Computed values

Within PBE, tetragonal La2FeAlO6 in No. 123 (at 5 GPa) is found to have a volume of 11.0 Å^3/atom.